Calculated properties

EtOH adsorbed on bare MgO(100), coverage 0.71 per nm², intact | r2SCAN+rVV10 | net Bader charge of the adsorbate -0.08 e | change in vacuum level on adsorption -0.11 eV
a-Ga-Zn-O (cation ratio Ga:Zn = 5:1), O atom (bonded to 2 Ga and 1 Zn; 2.77 Å from the defect) at an O vacancy (charge +2; the missing O was bonded to 3 Ga; nearest metals Ga at 2.3 Å, Ga at 2.3 Å, Ga at 2.6 Å, Ga at 2.8 Å and Ga at 3.5 Å) | HSE06 on r2SCAN geometries (remark: such values missed their lab check; a learned potential made the glass) | oxygen-17 quadrupolar coupling C_Q 5.46 MHz